Computed values

Mg substituting for Al at the Σ5 (310)[001] symmetric tilt grain boundary in RuAl with the CsCl structure, substituting on the most open Al site, one solute atom per 0.84 nm²
functional: r2SCAN meta-GGA
remark: not checked against measurements
segregation energy from a substitutional site in bulk RuAl (negative if bound): -1.07 eV